Simulation summary

| compound | symmetry | case | experiment | theory | remark | result |
|---|---|---|---|---|---|---|
| ordered GeSe₀.₅Te₀.₅ | P4/mmm, #123 | at 0.5 GPa | - | PET-MAD-S 1.6 (machine-learned potential) | - | V/N 24.4 Å3/atom |
| Sr2AlTaO6 | P4/mmm | on the lattice of Ba2AlTaO6 | - | PBEsol | - | GH 99.59 GPa; Hill-averaged Young's modulus 241.2 GPa; elastic tensor component C11 298.9 GPa; elastic tensor component C12 74.46 GPa; elastic tensor component C13 76.60 GPa |
| HfZrO4 | I-4m2 | - | - | PBE | - | V/N 14.2 Å3/atom |
| MgZnGa₄O₈ | F4̄3m, #216 | -2.4% (110) biaxial strain | - | SevenNet-l3i5 (machine-learned potential) | - | energy difference ΔE with respect to the unstrained lattice 11.85 meV/atom; half-trace of the in-plane stress tensor (compression negative) -7.401 GPa |
| PbSi₃Ge₄ | Amm2, #38 | +4.5% [001]/[010] shear strain | - | PBE | - | energy difference ΔE with respect to the unstrained lattice 6.374 meV/atom; τ 1.924 GPa |
| YScFe₄ | F4̄3m, #216 | - | - | revPBE | doubtful: it includes the strain energy of another functional's geometry | ΔEf -0.12 eV per atom |
| CrFe₂Al | Fm3̄m, #225 | - | - | PBE | doubtful: the cell isn't fully relaxed | density of states within about 0.2 eV of the Fermi energy 0.927 states/eV per atom; ⟨vF⟩ 1.261 10⁵ m/s; spin polarization around the Fermi energy 89.19 %; largest on-site spin moment 1.068 μ_B |
| layered perovskite K₂MgF₄ | - | - | density = 2.88 g/cm³ (pycnometry), a = 3.995 Å (K2NiF4 type) | PBE | - | crystallographic density Dx 2.732 g/cm³; ⟨dNN⟩ 2.206 Å; unit cell dimension a 4.034 Å; lattice constant c 13.34 Å; avg. NN distance at the Mg site (6 neighbors) 2.021 Å |
| MoGaAs | I4mm, #107 | -0.8% (110) biaxial strain | - | PW91 | - | density of states within about 0.2 eV of the Fermi energy 0.208 states/eV per atom; ⟨vF⟩ 3.550 10⁵ m/s |
| PbO | P4/nmm, #129 | - | band gap = 1.9 eV (tetragonal, indirect) | r2SCAN | - | calculated energy gap 1.58 eV |
| TlAsO4 | I-4 | - | - | PBEsol | - | ΔEf -0.98 eV per atom |
| Ta2O5 | Pmm2 | +1.6% biaxial strain in the (001) plane, other dimensions held | - | LDA | - | average electron effective mass 0.55 m_0 |
| Ti2Si | R-3m | - | - | r2SCAN+rVV10 | - | density of states within about 0.2 eV of the Fermi energy 0.483 states/eV per atom |
| MoGeSi | Cmmm, #65 | -1.2% uniaxial deformation along [001] | - | revPBE | - | density of states within about 0.2 eV of the Fermi energy 0.151 states/eV per atom |
| Li₂InPb | P6₃/mmc, #194 | - | - | PBEsol | - | crystallographic density Dx 5.768 g/cm³; ⟨dNN⟩ 2.872 Å; unit cell dimension a 5.101 Å; lattice constant c 8.584 Å; avg. NN distance at the In site (9 neighbors) 3.168 Å |
| CoNiO2 | P2/m | +0.8% biaxial strain in the (100) plane | - | PET-OMat-S (machine-learned potential) | doubtful | energy difference ΔE with respect to the unstrained lattice 1.200 meV/atom; half-trace of the in-plane stress tensor (compression negative) 2.404 GPa |
| Y₃Sc₂InN₆ | P3m1, #156 | -1% (0001) biaxial strain | - | PBE | - | directionally averaged hole effective mass (harmonic mean) 0.431 m_0; energy difference ΔE with respect to the unstrained lattice 3.416 meV/atom; half-trace of the in-plane stress tensor (compression negative) -3.997 GPa |
| Heusler ZrCu₂Al | Fm3̄m, #225 | - | - | PBE | - | density of states within about 0.2 eV of the Fermi energy 0.325 states/eV per atom; ⟨vF⟩ 6.980 10⁵ m/s; GH 46.63 GPa; Hill-averaged Young's modulus 124.7 GPa; elastic tensor component C11 167.8 GPa; elastic tensor component C12 108.0 GPa |
| RuIrCo | P3m1, #156 | at 12 GPa | - | PBEsol | - | calculated energy gap 0.00 eV |
| rutile NbO₂ | - | at 3 GPa | - | r2SCAN | - | relative volume change -1.144 % |
| ScTaPd₆ | P4/mmm, #123 | - | - | PBEsol | - | V/N 15.1 Å3/atom |
| NiCuAl₂ | P4/mmm, #123 | -1.5% (110) biaxial strain | - | r2SCAN | - | density of states within about 0.2 eV of the Fermi energy 0.217 states/eV per atom; ⟨vF⟩ 9.564 10⁵ m/s |
| Sb₄CoNi₃O₁₂ | P1̄, #2 | - | - | r2SCAN | - | net magnetization 0.05 μB per atom |
| Ir2Co3 | Immm | - | - | PBE | - | unit cell dimension a 2.647 Å; length of lattice vector b 3.649 Å; lattice constant c 12.93 Å; crystallographic density Dx 14.92 g/cm³; ⟨dNN⟩ 2.471 Å; shortest Co–neighbor distance in the first coordination shell 2.386 Å |